Calculated properties

Crystal & Symmetry & Theory & Result \\
\hline
ZnBe(CN$_2$)$_2$ & C222, orthorhombic & rev-vdW-DF2 & formation energy -0.33 eV per atom \\
Ca$_2$CuZn$_2$P$_3$ & P6$_3$/mmc, hexagonal & an independent-particle absorption spectrum (r²SCAN+rVV10, shifted to HSE06's gap) & limiting solar efficiency of a film 50 nm thick 2.5 %; birefringence at 589 nm 0.172; refractive index at 589 nm 3.59; calculated height of the onset of absorption above the band gap 1.45 eV \\